DFT results

Q: What does DFT-r2SCAN give for Ag<sub>2</sub>B<sub>2</sub>SeS<sub>3</sub> (C2, monoclinic)?
A: The hole effective mass at 23° from the normal to the bc plane is 0.86 m_e, the hole effective mass along the b axis is 1.1 m_e and the m<sub>h</sub>* (23° from c) is 1.5 m_e.

Task: estimate the DFT-r2SCAN result for SrCoHf2N4 (Cmcm).
Answer: hole effective mass along the c axis 1.8 m_e, hole effective mass along the b axis 3.7 m_e and a-axis hole effective mass 4.6 m_e

Q: What does r²SCAN+rVV10 give for UHo<sub>3</sub>Cs<sub>3</sub>S<sub>8</sub> (R-3m, rhombohedral)?
A: The hole eff. mass (ab plane) is 10 m_e.

Q: What does r²SCAN+rVV10 give for C<sub>16</sub>H<sub>18</sub>Cl<sub>2</sub>N<sub>2</sub>Pd (P-1, triclinic)?
A: The a-axis hole effective mass is 7.8 m_e.

Task: estimate the DFT-r2SCAN result for NaAgSe (sodium silver selenide) (Pnma, orthorhombic).
Answer: hole effective mass along the b axis 0.22 m_e, hole effective mass along the c axis 1.6 m_e and a-axis hole effective mass 3.8 m_e

Q: What does DFT-r2SCAN give for RbSr2BiO5 (Immm)?
A: The hole effective mass along the b axis is 1.4 m_e, the hole effective mass along the c axis is 8.5 m_e and the a-axis hole effective mass is 19 m_e.

Task: estimate the r²SCAN+rVV10 result for Li<sub>2</sub>HgGa<sub>2</sub>Cl<sub>6</sub> (lithium mercury gallium chloride) (P-1, triclinic).
Answer: hole effective mass at 20° from the b axis 2.0 m_e, hole mass m<sub>h</sub> at 18 degrees from [1−11] 2.4 m_e and hole mass m<sub>h</sub> at 11 degrees from [11−1] 10 m_e

Q: What does DFT-r2SCAN give for Ca2PaPuO8 (Cmmm)?
A: The a-axis hole effective mass is 0.66 m_e, the hole effective mass along the c axis is 7.8 m_e and the hole effective mass along the b axis is 22 m_e.